Calculated properties

| Compound | Space group | Case | Method | Remark | Result |
|---|---|---|---|---|---|
| bilayer WSSe with the Se–Se interface (S–W–Se/Se–W–S) and AbA BcB stacking | - | under 4 GPa of vertical compressive stress, atomic planes lettered upward, capitals mark anions | optB86b-vdW | not checked against measurements | electrostatic potential of the top vacuum region relative to the bottom one -78.0 mV; interlayer shear frequency ωS in the rigid-layer model 24.2 cm^-1; layer-breathing mode (LBM) frequency for rigid layers 42.8 cm^-1; valence band splitting at the K point (top two bands) 105 meV; site-averaged interlayer electrostatic potential difference φ_upper − φ_lower -74.0 mV |
| amorphous ternary oxide containing gallium and zinc in a mole ratio of 1 to 2 | - | O atom (neighbours Ga at 1.88 Å (which has 3 O), Zn at 1.93 Å (4 O), Zn at 2.00 Å (5 O), Zn at 2.09 Å (4 O); 2.92 Å from the defect) at an O vacancy holding one H (charge 0; as H on metal; the missing O was bonded to 1 Ga and 2 Zn; nearest metals Zn at 1.7 Å, Ga at 1.9 Å, Zn at 2.3 Å, Zn at 3.2 Å and Zn at 3.4 Å) | DFT-r2SCAN | a learned potential made the glass; it may ionize in a larger cell; this form is never the stable one in HSE06 | s contribution to the local spin moment in the PAW sphere 0.007 electrons; atomic p spin population (PAW sphere) 0.044 electrons |
| Al₇ScN₈ | #8 | Au substituting for Sc, atomically ordered alloy | DD-RSH-CAM | this charge state isn't settled | nearest-neighbor Au-N distance (charge state +4) 1.90 Å; Δr(Au) from the lattice site, q = +4 0.85 Å |
| cleavage of RuCl₄* into RuCl₃* + Cl* on a RuAl(100) slab terminated by Al and pre-covered by 6.5 CH₃ per nm² | - | in-plane cell area 1.07 nm² | r2SCAN+rVV10//rev-vdW-DF2 | the same calculation in rev-vdW-DF2 missed its lab check on clean surfaces' barriers; the layer rearranges into a higher form than its reference, and a lower one may exist; may be bound too weakly, as this method favours another spin | reaction barrier measured from the adsorbed reactant 0.26 eV; Ea,app (from the gas-phase reactant) -2.68 eV; difference in gas-referenced transition-state energy between the covered and clean surfaces (covered − clean) 3.79 eV |
| tantalum carbide | #225 | freestanding NW (wire axis ∥ [110], D = 1.04 nm), 24 atoms per unit cell, composition Ta₁₂C₁₂ | RPBE on rescaled r2SCAN geometries | this method missed its lab check on elements' work functions | Φ 4.45 eV |
| initially unpassivated iridium (100) surface with chlorine adsorbed to an areal density of 0.9 atoms/nm² | - | surface area of 1.18 nm² per cell | r2SCAN+rVV10 | - | mean net atomic charge (Bader) of added Cl with 2 Ir neighbors -0.37 e; mean bonded Cl-Ir interatomic distance, added Cl attached to 2 Ir 2.375 Å |
| 2-atom Ta cluster on hydroxylated monoclinic HfO₂(-111), with 2.3 terminal OH and 2.3 bridging OH per nm² | - | best structure found, including reacted configurations | DFT-PBEsol | the same calculation in r2SCAN+rVV10 missed its lab check; may include a change of the surface itself; it reacts with the surface, and a lower structure may well be missing | Eb/n relative to isolated adatoms (positive = attractive) 1.22 eV |
| the reaction RuCl4* → RuCl3* + Cl* on Ru(0001) precovered with 13.8 Al per nm² | - | 1.02 nm² cell | harmonic transition-state theory on RPBE//rev-vdW-DF2 | may be too fast, as any rise to the separated fragments isn't counted; further bonds break past the saddle | log10 of the forward rate coefficient in s⁻¹ at 200 °C 9.3; log10 of the forward rate coefficient in s⁻¹ at 300 °C 10.0; log10 of the forward rate coefficient in s⁻¹ at 400 °C 10.5; log10 γ at 300 °C, γ = reaction probability per gas-surface collision 0.0 |
| gaseous ZrCl3(NiPr2) | - | name: trichloro(diisopropylamido)zirconium | G0W0@ωB97X-D3(BJ)//ωB97X-D3(BJ) | not checked against measurements | negative of the energy of occupied level 7 relative to vacuum, counted from the highest, degenerate levels grouped 12.6 eV; negative of the energy of occupied level 8 relative to vacuum, counted from the highest, degenerate levels grouped 12.7 eV; negative of the energy of occupied level 9 relative to vacuum, counted from the highest, degenerate levels grouped 13.1 eV; negative of the energy of occupied level 10 relative to vacuum, counted from the highest, degenerate levels grouped 13.2 eV; negative of the energy of occupied level 11 relative to vacuum, counted from the highest, degenerate levels grouped 13.8 eV; negative of the energy of occupied level 12 relative to vacuum, counted from the highest, degenerate levels grouped 14.1 eV |
| amorphous ternary oxide containing indium and gallium in a mole ratio of 1 to 2 | - | O atom (bonded to 1 In and 3 Ga; to 3 Ga without the defect; 3.89 Å from the defect) at an O vacancy holding one H (charge -1; as H on metal; the missing O was bonded to 1 In and 3 Ga; nearest metals Ga at 1.7 Å, Ga at 1.9 Å, Ga at 2.2 Å, In at 2.5 Å and Ga at 3.4 Å) | HSE06 on r2SCAN geometries | such values missed their lab check; a learned potential made the glass; it may ionize in a larger cell; metals trap two of the electrons, and in HSE06 such forms are almost never as stable as charge +1 | ¹⁷O QCC (C_Q) 3.37 MHz |
| HfZrO4 | Pc | La on Zr's site next to Sr on Hf's site, polar orthorhombic phase, Hf and Zr in alternate (001) planes, charge 0, spin 1/2, about C1 symmetry, nucleus: O with 1 Zr at 2.03 Å, 1 Hf at 2.07 Å, 1 O at 2.26 Å and 1 La at 2.59 Å, 2.26 Å from the atom with the most spin | DFT-HSE06 | the defect's images may have set the spin's place | isotropic ¹⁷O HFCC -49.0 MHz; electron–nuclear dipolar coupling constant T for ¹⁷O (A∥ = A_iso + 2T) -69.2 MHz; quadrupolar coupling constant χ of oxygen-17 -7.25 MHz; EFG asymmetry parameter η 0.44; Voronoi spin population of the atom 0.431 electrons; atomic s spin population ρs (PAW sphere) 0.009 electrons |
| In₂O₃ in the amorphous state | - | In atom (bonded to 5 O at 2.06 to 2.20 Å), defect-free quenched configuration #7 | r2SCAN with semicore states | such values missed their lab check, which had only other elements; a learned potential made the glass | ¹¹⁵In NMR quadrupolar coupling parameter C_Q 204 MHz |